Simulation summary

Within PBEsol+DMFT, monoclinic Cu3Pt2Co2 in C2/m, No. 12 is found to have a largest lasting moment of a d shell in the paramagnet of 1.319 μB, a largest instantaneous moment of a d shell of 1.761 μB and a mass enhancement of the quasiparticles of 3.611. trigonal Sn2NbS5Se in P3m1, No. 156 was studied in PBEsol+DMFT, where its largest lasting moment of a d shell in the paramagnet equals 0.243 μB, its largest instantaneous moment of a d shell equals 1.700 μB and its mass enhancement of the quasiparticles equals 1.173. trigonal Fe3ScSr2O9 in P-3m1, No. 164 (keeping the Sr2LaFe3O9 lattice) was studied in PBEsol+DMFT, where its largest lasting moment of a d shell in the paramagnet equals 4.099 μB and its largest instantaneous moment of a d shell equals 4.208 μB. trigonal NbTaSi3C5 in P3m1, No. 156 (-2% uniaxial strain parallel to [1-100]) was studied in PBEsol+DMFT, where its largest lasting moment of a d shell in the paramagnet equals 0.107 μB, its largest instantaneous moment of a d shell equals 1.629 μB and its mass enhancement of the quasiparticles equals 1.026. trigonal MnSe in P-3m1, No. 164 ((0001)-plane biaxial strain: +1%) was studied in PBEsol+DMFT, where its largest lasting moment of a d shell in the paramagnet equals 4.765 μB and its largest instantaneous moment of a d shell equals 4.789 μB. hexagonal Al9Mn2Sr in P6/mmm, No. 191 was studied in PBEsol+DMFT, where its largest lasting moment of a d shell in the paramagnet equals 1.081 μB, its largest instantaneous moment of a d shell equals 2.088 μB and its mass enhancement of the quasiparticles equals 2.136. rhombohedral Co3C in R-3c, No. 167 was studied in PBEsol+DMFT, where its largest lasting moment of a d shell in the paramagnet equals 0.493 μB, its largest instantaneous moment of a d shell equals 1.521 μB and its mass enhancement of the quasiparticles equals 1.887. tetragonal Fe2YGe2 in I4/mmm, No. 139 ((001)-plane biaxial strain: +0.75%) was studied in PBEsol+DMFT, where its largest lasting moment of a d shell in the paramagnet equals 0.553 μB, its largest instantaneous moment of a d shell equals 1.816 μB and its mass enhancement of the quasiparticles equals 1.611.